crystal; case; theory; remark; result
amorphous In-Zn oxide (In:Zn = 2:1); "O atom (bonded to 3 In; 3.34 Å from the defect) at an O vacancy holding one H (charge -1; as H on metal; the missing O was bonded to 3 In; nearest metals In at 1.5 Å, In at 2.1 Å, In at 2.4 Å, Zn at 2.4 Å and In at 3.6 Å)"; r2SCAN; "such values missed their lab check; a learned potential made the glass; it may ionize in a larger cell; metals trap two of the electrons, and in HSE06 such forms are almost never as stable as charge +1; includes a lasting rearrangement of the glass"; "¹⁷O quadrupole coupling C_Q (eQV_zz/h) 3.85 MHz; electric-field-gradient (EFG) asymmetry η 0.55"
amorphous InGaZnO4 of low density (5.53 g/cm³); "O atom (bonded to 3 In; to 4 In without the defect; 3.21 Å from the defect) at an O vacancy (charge 0; the missing O was bonded to 2 In and 2 Zn; nearest metals In at 1.6 Å, In at 1.9 Å, Zn at 2.4 Å, Zn at 3.1 Å and Ga at 3.6 Å)"; HSE06 on r2SCAN geometries; "such values missed their lab check; a learned potential made the glass"; ¹⁷O quadrupole coupling C_Q (eQV_zz/h) 2.97 MHz
amorphous phase of In-Ga-Zn-O with 2:1:3 cation stoichiometry; "O atom (bonded to 2 In and 2 Zn; 3.46 Å from the defect) at interstitial H (charge +1; as a hydroxyl; nearest metals Zn at 2.4 Å, Zn at 2.4 Å, In at 2.7 Å, In at 2.8 Å and In at 2.8 Å)"; HSE06 on r2SCAN geometries; "such values missed their lab check; a learned potential made the glass"; ¹⁷O quadrupole coupling C_Q (eQV_zz/h) -1.45 MHz
amorphous gallium zinc oxide with an atomic Ga:Zn ratio of 5:1; "O atom (bonded to 3 Ga; 3.05 Å from the defect) (the higher in coupling of 2 such) at an O vacancy holding one H (charge +1; as H on metal; the missing O was bonded to 2 Ga and 2 Zn; nearest metals Ga at 1.9 Å, Zn at 2.0 Å, Zn at 2.3 Å, Ga at 2.4 Å and Ga at 3.2 Å)"; HSE06 on r2SCAN geometries; "such values missed their lab check; a learned potential made the glass"; ¹⁷O quadrupole coupling C_Q (eQV_zz/h) 5.96 MHz
amorphous indium zinc oxide with an atomic In:Zn ratio of 1:5; "O atom (bonded to 1 In and 3 Zn; 3.80 Å from the defect) at interstitial H (charge +1; as a hydroxyl; nearest metals Zn at 2.3 Å, Zn at 2.4 Å, Zn at 2.4 Å, Zn at 2.5 Å and Zn at 2.9 Å)"; r2SCAN; "such values missed their lab check; a learned potential made the glass; includes a lasting rearrangement of the glass"; "¹⁷O quadrupole coupling C_Q (eQV_zz/h) -1.52 MHz; electric-field-gradient (EFG) asymmetry η 0.70"
amorphous indium gallium oxide with an atomic In:Ga ratio of 1:1; "O atom (bonded to 4 In; 3.28 Å from the defect) at an O vacancy (charge 0; the missing O was bonded to 3 In; nearest metals In at 1.8 Å, In at 2.0 Å, In at 2.0 Å, Ga at 3.2 Å and In at 3.6 Å)"; LAK on r2SCAN geometries; "such values missed their lab check; a learned potential made the glass"; ¹⁷O quadrupole coupling C_Q (eQV_zz/h) 1.43 MHz
amorphous phase of In-Ga-Zn-O with 2:1:2 cation stoichiometry; "O atom (bonded to 1 In, 1 Ga and 2 Zn; 2.69 Å from the defect) at interstitial H (charge +1; as a hydroxyl; nearest metals Zn at 2.4 Å, In at 2.5 Å, Ga at 2.5 Å, Ga at 2.5 Å and Zn at 2.6 Å)"; LAK on r2SCAN geometries; "such values missed their lab check; a learned potential made the glass"; ¹⁷O quadrupole coupling C_Q (eQV_zz/h) -1.71 MHz
amorphous In-Ga-Zn oxide (In:Ga:Zn = 4:1:1); "O atom (bonded to 2 In and 2 Ga; 3.10 Å from the defect) at interstitial H (charge -1; as a hydroxyl; nearest metals In at 2.4 Å, In at 2.5 Å, In at 2.8 Å, In at 2.9 Å and In at 2.9 Å)"; HSE06 on r2SCAN geometries; "such values missed their lab check; a learned potential made the glass; it may ionize in a larger cell; metals trap two of the electrons, and in HSE06 such forms are almost never as stable as charge +1; includes a lasting rearrangement of the glass"; ¹⁷O quadrupole coupling C_Q (eQV_zz/h) -1.75 MHz
amorphous phase of In-Ga-Zn-O with 2:1:1 cation stoichiometry; O atom (bonded to 3 In and 1 Ga at 1.87 to 2.36 Å), defect-free, melt-quenched sample 7; r2SCAN with semicore states; "such values missed their lab check; a learned potential made the glass"; ¹⁷O quadrupole coupling C_Q (eQV_zz/h) 3.75 MHz
amorphous phase of In-Ga-Zn-O with 4:2:3 cation stoichiometry; "O atom (bonded to 3 In and 1 Zn; 2.84 Å from the defect) at an O vacancy (charge +2; the missing O was bonded to 2 In and 1 Zn; nearest metals Zn at 2.0 Å, In at 2.4 Å, In at 2.6 Å, In at 3.1 Å and Zn at 3.1 Å)"; r2SCAN; "such values missed their lab check; a learned potential made the glass; the sign means little, as η is near 1"; "¹⁷O quadrupole coupling C_Q (eQV_zz/h) 1.75 MHz; electric-field-gradient (EFG) asymmetry η 0.98"
amorphous phase of In-Ga-Zn-O with 1:2:1 cation stoichiometry; "O atom (bonded to 2 In and 1 Ga; 3.58 Å from the defect) at an O vacancy (charge 0; the missing O was bonded to 1 In and 2 Ga; nearest metals In at 1.6 Å, Ga at 1.7 Å, Ga at 2.1 Å, Ga at 3.5 Å and Ga at 3.7 Å)"; LAK on r2SCAN geometries; "such values missed their lab check; a learned potential made the glass"; ¹⁷O quadrupole coupling C_Q (eQV_zz/h) 4.76 MHz
amorphous phase of In-Ga-Zn-O with 1:3:2 cation stoichiometry; "O atom (bonded to 1 In, 1 Ga and 1 Zn; 3.19 Å from the defect) at an O vacancy holding one H (charge +1; as H on metal; the missing O was bonded to 2 In, 1 Ga and 1 Zn; nearest metals In at 2.1 Å, In at 2.2 Å, Ga at 2.2 Å, Zn at 2.6 Å and Zn at 3.6 Å)"; HSE06 on r2SCAN geometries; "such values missed their lab check; a learned potential made the glass"; ¹⁷O quadrupole coupling C_Q (eQV_zz/h) 5.02 MHz
amorphous In-Ga-Zn oxide (In:Ga:Zn = 1:3:6); "O atom (bonded to 4 Zn; 3.17 Å from the defect) at an O vacancy holding one H (charge +1; as H on metal; the missing O was bonded to 1 In, 1 Ga and 2 Zn; nearest metals Ga at 1.9 Å, Zn at 2.0 Å, Zn at 2.4 Å, In at 2.8 Å and Zn at 3.6 Å)"; r2SCAN; "such values missed their lab check; a learned potential made the glass"; "¹⁷O quadrupole coupling C_Q (eQV_zz/h) 1.50 MHz; electric-field-gradient (EFG) asymmetry η 0.49"
amorphous phase of In-Ga-Zn-O with 1:1:2 cation stoichiometry; "O atom (bonded to 1 In and 2 Zn; 3.06 Å from the defect) at an O vacancy holding two H (charge +2; as one H on metal and a hydroxyl; the missing O was bonded to 1 In and 3 Zn; nearest metals Zn at 2.0 Å, Zn at 2.0 Å, In at 2.1 Å, Zn at 2.4 Å and Zn at 3.6 Å)"; r2SCAN; "such values missed their lab check; a learned potential made the glass"; "¹⁷O quadrupole coupling C_Q (eQV_zz/h) 4.87 MHz; electric-field-gradient (EFG) asymmetry η 0.57"
amorphous phase of In-Ga-Zn-O with 1:1:4 cation stoichiometry; "O atom (bonded to 2 In and 1 Zn; 3.92 Å from the defect) at interstitial H (charge +1; as a hydroxyl; nearest metals Zn at 2.3 Å, Zn at 2.4 Å, Zn at 2.5 Å, Zn at 2.6 Å and In at 2.7 Å)"; LAK on r2SCAN geometries; "such values missed their lab check; a learned potential made the glass"; ¹⁷O quadrupole coupling C_Q (eQV_zz/h) 5.51 MHz
amorphous phase of In-Ga-Zn-O with 3:1:1 cation stoichiometry; O atom (bonded to 3 In and 1 Ga at 1.90 to 2.36 Å), defect-free, melt-quenched sample 4; HSE06 on r2SCAN geometries; "such values missed their lab check; a learned potential made the glass"; ¹⁷O quadrupole coupling C_Q (eQV_zz/h) -2.10 MHz